We ran HSE06 hybrid DFT on O at an interstitial site near the interface between (11$\bar{2}$0)-oriented 4H-SiC and its SiO$_{2}$ overlayer (1.7 Å into the 4H-SiC from interface 2, bonded to 3 Si at charge +2, bonded to 1 C + 1 Si at charge -2) (remark: one site in one model; a metastable level; includes a wider rearrangement of the stack; the defect moves or rebonds away from this site; this method missed its lab check) and found that its +1/0 CTL referenced to the 4H-SiC VBM is 0.20 eV, its ε(+1/0) relative to the conduction band minimum of 4H-SiC, measured downward is 2.94 eV, its (+1/0) charge transition level above the a-SiO$_{2}$ VBM is 2.31 eV and its conduction band minimum of amorphous SiO$_{2}$ minus the (+1/0) charge transition level is 5.16 eV.

We ran r2SCAN meta-GGA on V_Si near the Al$_{2}$O$_{3}$/4H-SiC(0001) interface (4H-SiC(000$\bar{1}$)/Al$_{2}$O$_{3}$, C face, interface 2, 4.0 Å inside the SiC, site coordination 4 C) (remark: one site in one model; the defect moves or rebonds away from this site; includes a wider rearrangement of the stack; involves a charge that breaks a bond of the interface's own; not converged with the cell's size; the same calculation in HSE06 missed its lab check) and found that its +2/-2 CTL referenced to the 4H-SiC VBM is 1.13 eV and its -2/-3 CTL referenced to the 4H-SiC VBM is 0.25 eV.